{"compound": "gas-phase silylation Ir(cod)Cp + SiH4 → Ir(SiH3)(cod) + CpH", "system": "cod: 1,5-cyclooctadiene", "method": "ωB97M-V//ωB97X-D3(BJ)", "remark": "not checked against measurements", "ΔH_rxn at 298 K [kJ/mol]": 207.0, "ΔG_rxn (100 °C, 1 bar) [kJ/mol]": 187.5, "ΔG_rxn (200 °C, 1 bar) [kJ/mol]": 182.2, "ΔG_rxn (300 °C, 1 bar) [kJ/mol]": 176.7, "ΔG_rxn (400 °C, 1 bar) [kJ/mol]": 171.3}